First-principles data

HfTiC [Fmmm] by PBEsol -> wavenumber of the lowest-lying optical phonon at the Brillouin zone centre (negative if imaginary) 93.40 cm-1
Pd2CuAl [Cmmm] by PET-OMat-S (machine-learned potential) -> wavenumber of the lowest-lying optical phonon at the Brillouin zone centre (negative if imaginary) -35.35 cm-1
Sr2FeO2F2 [I4/mmm], -2.4% uniaxial strain parallel to [110] by r2SCAN -> wavenumber of the lowest-lying optical phonon at the Brillouin zone centre (negative if imaginary) 121.9 cm-1
Na2SrPbCl6 [R3], shear strain of +3.38% between the [11-20] and [1-100] directions by r2SCAN -> wavenumber of the lowest-lying optical phonon at the Brillouin zone centre (negative if imaginary) 62.56 cm-1, direction-averaged optical dielectric constant 2.854, isotropically averaged refractive index n(λ → ∞) 1.689
sulfurous anhydride [Aea2] by r2SCAN+D3(BJ) -> wavenumber of the lowest-lying optical phonon at the Brillouin zone centre (negative if imaginary) 66.98 cm-1
barium zinc oxide [Cmcm], pressure: 8 GPa by B3LYP (remark: doubtful: differences from other cells or methods may come from unequal k-meshes, smearings or other settings) -> wavenumber of the lowest-lying optical phonon at the Brillouin zone centre (negative if imaginary) 88.93 cm-1
V2Se3 [R-3c] by HSE06 (remark: not the ground state; doubtful) -> wavenumber of the lowest-lying optical phonon at the Brillouin zone centre (negative if imaginary) 63.66 cm-1
1T-niobium(IV) selenide, -0.75% uniaxial strain parallel to [1-100] by vdW-DF-cx -> wavenumber of the lowest-lying optical phonon at the Brillouin zone centre (negative if imaginary) 141.6 cm-1
YAuAgIn [F-43m] by WC -> wavenumber of the lowest-lying optical phonon at the Brillouin zone centre (negative if imaginary) 83.45 cm-1
SnPbSi2O8 [P2/m] by PET-OMAD-S+D3(BJ) (machine-learned potential) -> wavenumber of the lowest-lying optical phonon at the Brillouin zone centre (negative if imaginary) 111.4 cm-1, mean phonon thermal conductivity κph at a temperature of 300 K 13.70 W/(m K), mean phonon thermal conductivity κph at 300 K, excluding phonon-isotope scattering 13.81 W/(m K)
D022 Pd3In, +2% (110) biaxial strain, out-of-plane dimension fixed by PBEsol -> wavenumber of the lowest-lying optical phonon at the Brillouin zone centre (negative if imaginary) 123.4 cm-1
Cu2CdSiSTe2Se [Cm], shear strain of +1.2% between the [100] and [010] directions by r2SCAN -> wavenumber of the lowest-lying optical phonon at the Brillouin zone centre (negative if imaginary) 44.51 cm-1
Fr2Na3I2Br3 [C2/m] by PBEsol -> wavenumber of the lowest-lying optical phonon at the Brillouin zone centre (negative if imaginary) 28.40 cm-1, direction-averaged optical dielectric constant 3.038, isotropically averaged refractive index n(λ → ∞) 1.743
SrPdAg4 [F-43m] by HSE06 -> wavenumber of the lowest-lying optical phonon at the Brillouin zone centre (negative if imaginary) 28.15 cm-1
CaSnTeO6 [P312] by PET-MAD-S 1.6 (machine-learned potential) -> wavenumber of the lowest-lying optical phonon at the Brillouin zone centre (negative if imaginary) 129.1 cm-1, mean phonon thermal conductivity κph at a temperature of 300 K 10.80 W/(m K), in-plane (⊥ c) lattice thermal conductivity at 300 K 13.57 W/(m K), lattice thermal conductivity in the c direction at 300 K 5.266 W/(m K), mean phonon thermal conductivity κph at 300 K, excluding phonon-isotope scattering 11.10 W/(m K)
Hf2Pd3Ag [P4mm] by PBEsol -> wavenumber of the lowest-lying optical phonon at the Brillouin zone centre (negative if imaginary) 79.16 cm-1, ab-plane electron-phonon resistivity at 300 K 8.204 uOhm cm, ρc (phonon-limited, 300 K) 13.48 uOhm cm, electron-phonon interaction constant lambda 0.137, electron mean free path at 300 K 19.95 nm